First-principles data

Crystal  Space group  System  Method  Remark  Ionization energy [eV]
PbSnTe2  P4/mmm  (110) surface, 16.2 Å film  PBE  -  4.2
WSeTe  P$\bar{3}$m1  two-dimensional crystal, 1-layer  PBE+rVV10L  doubtful  5.3
ScInAl2N4  Imma  (110) surface, 10.8 Å film  PBEsol  -  4.4
ordered Zr$_{0.5}$Ti$_{0.5}$O$_2$(100) surface  Pmma  3.9 Å thick film  PBEsol  -  7.1
GaNO$_4$(100) surface  I$\bar{4}$  4.5 Å thick film  HSE06@PBE  -  9.2
SrCaO2  P-6m2  (11-20) surface, 8.5 Å film  r²SCAN+rVV10  -  2.5
ordered InSe$_{0.5}$Te$_{0.5}$  -  two-dimensional crystal  HSE06  doubtful  5.9
BiSbSe$_2$Te  R3m  two-dimensional crystal, 3-layer slab  PBE+D3  -  5.3
AgPb4O4Cl  P4/n  sheet, 1 layer  LDA  -  5.5
hexagonal diamond Si(0001) surface  P6$_3$/mmc  9.5 Å slab, dangling bonds saturated with H  PBE  -  4.6
Rh$_2$O$_3$(0001) surface  R$\bar{3}$c  9.2 Å thick film  r2SCAN  -  5.1
ordered GaAs$_{0.5}$P$_{0.5}$(010) surface  Cm  5.9 Å thick film  PBE  -  5.5
InCl  Cmcm  (001) surface, 11.2 Å film  PBE  -  5.1
InGaTe2  P63mc  sheet, 2 layers  optB86b-vdW  doubtful  5.1
Ge$_2$N$_2$O(010) surface  Cmc2$_1$  11.7 Å thick film  HSE06@PBE  -  7.5
Li$_2$HCl(11$\bar{2}$0) surface  R$\bar{3}$m  11.6 Å thick film  PBEsol  -  5.4